First-principles data

vdW-DF3-opt2 predicts that a (11-20)-oriented C1 Si4 surface in R-3m (film thickness 3.5 Å) (remark: doubtful: it includes the strain energy of another functional's geometry) has an E_surf of 0.95 J m-2. DFT (LDA) predicts that Au_Zn in Cs3 H5 Zn1 in I4/mcm (substituted fraction x = 1/4) has a calculated widest band gap in the vicinity of the Fermi level of 2.301 eV and a calculated energy of the lowest unoccupied state relative to the highest occupied state of 0.000 eV. mBEEF predicts that Cu_i⁰ in Al6 Ga1 N8 Y1 in P-42m (32-site supercell) has a calculated widest band gap in the vicinity of the Fermi level of 2.905 eV and a calculated energy of the lowest unoccupied state relative to the highest occupied state of 0.000 eV. DFT-r2SCAN predicts that Fe3 Ga1 Ta2 in P63/mmc has a lattice parameter a of 4.836 Å and a unit-cell parameter c of 8.033 Å.